Calculated properties

formula  symmetry  case  functional  result
Sr4Cu2Al3  C2/m  (010) surface, 6.0 Å film  DFT-PBEsol  WF 2.65 eV
La3Al4Ge2  C2/m  -  DFT-r2SCAN  lattice parameter a 11.69 angstrom; lattice parameter b 4.331 angstrom; cell length c 8.752 angstrom